Crystal  Space group  Case  Theory  Remark  Local Arrhenius slope at 300 °C, as an activation energy, of the net-transport (not tracer) diffusivity of Rh [eV]  log10 of the mass-transport (non-tracer) diffusion coefficient of Rh in cm²/s at 100 °C  log10 of the mass-transport (non-tracer) diffusion coefficient of Rh in cm²/s at 300 °C  log10 of the mass-transport (non-tracer) diffusion coefficient of Rh in cm²/s at 400 °C
RhSi  P213  0.2 at.% excess Si  PBEsol + transition-state theory with r2SCAN vibrations  the same calculation in r2SCAN missed its lab check on diffusion in compounds; a lower path may exist  2.87  -41.0  -27.5  -23.7